DFT (r2SCAN) run on CaTeSe2 in P4mm (remark: doubtful: the k-mesh, or the interpolation on it, may be too coarse) finished: average DOS within approximately ±0.2 eV of the Fermi level = 0.014 states/eV per atom
rev-vdW-DF2 run on Hf2VSe4Te2 in Cm finished: average DOS within approximately ±0.2 eV of the Fermi level = 0.434 states/eV per atom, spin polarization near the Fermi level = 66.00 %, maximum site-projected spin moment = 1.379 Bohr magnetons
DFT (r2SCAN) run on ZnSc2O in R-3m, constrained to the MgSc2O lattice finished: average DOS within approximately ±0.2 eV of the Fermi level = 0.672 states/eV per atom, mean Fermi speed = 3.360 10⁵ m/s, shear modulus (VRH average) = 41.90 GPa, Young's modulus E in the Hill approximation = 99.93 GPa, elastic stiffness coefficient c11 = 142.3 GPa, elastic stiffness coefficient c12 = 28.10 GPa
DFT (LDA) run on V2FeCu5 in P-4m2 (remark: doubtful: the average over energy may be far from the value at the Fermi level itself, and can even change the other way) finished: average DOS within approximately ±0.2 eV of the Fermi level = 0.862 states/eV per atom
optB88-vdW run on Ta2W3Mo2 in R-3m finished: average DOS within approximately ±0.2 eV of the Fermi level = 0.427 states/eV per atom
WC run on NiCuAl4 in P3m1 finished: average DOS within approximately ±0.2 eV of the Fermi level = 0.345 states/eV per atom
HSE03 run on Ag2Te2Se in C2/m finished: average DOS within approximately ±0.2 eV of the Fermi level = 0.428 states/eV per atom
vdW-DF-cx run on CoAg8 in I4/mmm finished: average DOS within approximately ±0.2 eV of the Fermi level = 0.643 states/eV per atom, spin polarization near the Fermi level = -59.46 %, maximum site-projected spin moment = 1.724 Bohr magnetons
DFT (r2SCAN) run on Co3Ni in P63/mmc, uniaxial [1-100] strain of -1.6% finished: average DOS within approximately ±0.2 eV of the Fermi level = 0.550 states/eV per atom, spin polarization near the Fermi level = -55.45 %, maximum site-projected spin moment = 1.844 Bohr magnetons
hybrid DFT (HSE06) run on In3GaBSb5 in R3m, -3% uniaxial strain along [0001] finished: average DOS within approximately ±0.2 eV of the Fermi level = 0.045 states/eV per atom
DFT (PBEsol) run on Ir2PtPd in P4/mmm finished: average DOS within approximately ±0.2 eV of the Fermi level = 1.247 states/eV per atom, mean Fermi speed = 3.768 10⁵ m/s, shear modulus (VRH average) = 139.7 GPa, Young's modulus E in the Hill approximation = 364.9 GPa, elastic stiffness coefficient c11 = 486.8 GPa, elastic stiffness coefficient c12 = 204.8 GPa
optB88-vdW run on GeSnC in P-3m1 finished: average DOS within approximately ±0.2 eV of the Fermi level = 0.114 states/eV per atom
DFT (r2SCAN) run on TaW4Cr4 in I4/mmm, -2% biaxial strain in the (001) plane finished: average DOS within approximately ±0.2 eV of the Fermi level = 0.477 states/eV per atom, average in-plane stress (tensile positive) = -11.11 GPa
DFT (PBEsol) run on CdAg3 in P63/mmc finished: average DOS within approximately ±0.2 eV of the Fermi level = 0.245 states/eV per atom
DFT (LDA) run on CrGeO3 in Pmma, ferromagnetic finished: average DOS within approximately ±0.2 eV of the Fermi level = 0.279 states/eV per atom, spin polarization near the Fermi level = 71.24 %, maximum site-projected spin moment = 3.032 Bohr magnetons
SOGGA11 run on Ta5CN4 in R-3m finished: average DOS within approximately ±0.2 eV of the Fermi level = 0.352 states/eV per atom
SCAN run on Pt4B in R-3m finished: average DOS within approximately ±0.2 eV of the Fermi level = 0.578 states/eV per atom
DFT (PBEsol) run on Ca3Au2AgIn3 in P-62m (remark: doubtful) finished: average DOS within approximately ±0.2 eV of the Fermi level = 0.537 states/eV per atom
DFT (r2SCAN) run on RuRh4Ni5 in P3m1 finished: average DOS within approximately ±0.2 eV of the Fermi level = 1.450 states/eV per atom, spin polarization near the Fermi level = -41.96 %, maximum site-projected spin moment = 0.959 Bohr magnetons
MS-B86bl run on W3Mo4 in Fmm2, external pressure of 2 GPa finished: average DOS within approximately ±0.2 eV of the Fermi level = 0.553 states/eV per atom
PBEsol+SOC run on HfTiP in P-62m, uniaxial [11-20] strain of +0.5% finished: average DOS within approximately ±0.2 eV of the Fermi level = 0.905 states/eV per atom
DFT (PBEsol) run on Sc4Bi2SeS in I-4m2 finished: average DOS within approximately ±0.2 eV of the Fermi level = 0.504 states/eV per atom
rVV10 run on Fe3S4 (iron(II,III) sulfide) in R-3m (remark: doubtful) finished: average DOS within approximately ±0.2 eV of the Fermi level = 1.031 states/eV per atom, spin polarization near the Fermi level = 51.07 %
TM run on D03 Cu3Sn, external pressure of 12 GPa finished: average DOS within approximately ±0.2 eV of the Fermi level = 0.195 states/eV per atom, mean Fermi speed = 12.87 10⁵ m/s